## Fe3Pt, (111)-oriented film, t ≈ 9 Å, outermost Fe atoms replaced with Mn
GGA-PBE results
maximum local spin moment: 3.511 μ_B

## BiSbSeTe2, As substituting for Te (site 2 of 4) in a sheet, 1 in 8
PBE+D3(BJ) results
maximum local spin moment: 0.212 μ_B

## HfO4Ti [P21], Nb substituting for Ti, with 12.5% niobium
GGA-PBEsol results
maximum local spin moment: 0.129 μ_B

## Al3CrO6 [R3]
DFT-LDA results
maximum local spin moment: 2.991 μ_B

## NbO5Ta [Pm], N substituting for O (site 3 of 5), with 5% nitrogen
GGA-PBEsol results
remark: doubtful
maximum local spin moment: 0.496 μ_B

## CrNaSSe [R3m]
GGA-PBE results
maximum local spin moment: 2.811 μ_B

## Cl3V [R-3], free-standing 2D crystal, 1-layer slab
r2SCAN meta-GGA results
maximum local spin moment: 1.862 μ_B

## O3-type CrNaS2 [R-3m], (11-20) slab, 8.8 Å thick
DFT-LDA results
maximum local spin moment: 2.777 μ_B